Calculated properties

Crystal; Space group; Functional; Result
YOI; P4/nmm; r2SCAN+D4; electron band mass 1.82 m0
Cs2TlAlF6; Fm-3m; r2SCAN; magnetization M 0.00 μ_B/atom